rhombohedral Sb in R3̄m, (0001)-plane biaxial strain: +2.4% | DFT-PBE (remark: doubtful: the k-mesh, or the interpolation on it, may be too coarse) | DOS within ~0.2 eV of EF 0.091 states/eV per atom
Ba₃Ca in Fm3̄m | DFT-PBEsol (remark: doubtful) | Fermi-surface average of vF 2.404 10⁵ m/s